Crystal  Space group  Functional  V/N [Å^3/atom]
orthorhombic ThCa3Ge4  #25  r2SCAN  24.7